Crystal, Symmetry, System, Functional, Calculated energy gap [eV]
tetragonal Ni₂PtCo, I4̄m2, "(100)-oriented surface, 9.0 Å film", HSE06, 0.0